Calculated properties

With r2SCAN+rVV10, we obtain for Sr₂InTeS₅ (Cmc2₁) a theoretical density of 4.26 g/cc.

With r2SCAN meta-GGA, we obtain for AgBiF₅ (C2/c) a theoretical density of 5.54 g/cc.

With r2SCAN meta-GGA, we obtain for Zn₂Ga₆Al (R3) a theoretical density of 5.96 g/cc.

Calculations on TiCrIrGa (F4̄3m) with r2SCAN meta-GGA yield a theoretical density of 10.6 g/cc.

Calculations on calcium pyrotantalate (Ca₂Ta₂O₇) (P2₁) with r2SCAN meta-GGA yield a theoretical density of 6.55 g/cc.

Calculations on Sr2CaNbO6 (C2/m) with r2SCAN meta-GGA yield a theoretical density of 4.66 g/cc.

Calculations on Mg₅In₄Bi (P4/mmm) with r2SCAN meta-GGA (remark: elastically unstable) yield a theoretical density of 5.52 g/cc.

With r2SCAN meta-GGA, we obtain for NaZn₄Sb₃ (P6₃/mmc) a theoretical density of 5.44 g/cc.

With r2SCAN meta-GGA, we obtain for LaAu₇Zn₅ (Imm2) (remark: elastically unstable) a theoretical density of 13.5 g/cc.

Calculations on Ca₈InAl₂ (Immm) with r2SCAN meta-GGA yield a theoretical density of 2.31 g/cc.

Calculations on Cu2AuSbS4 (I-42m) with r2SCAN meta-GGA yield a theoretical density of 5.77 g/cc.

With r2SCAN+rVV10, we obtain for antifluorite (NH₄)₂ReBr₆ a theoretical density of 4.23 g/cc.